r²SCANh predicts that Ag₂SiS₃ in Cc (pressure: 4 GPa) has a calculated E_gap of 2.70 eV.
DFT (PBEsol) predicts that InBiS₂ in P2/c has a calculated E_gap of 0.00 eV.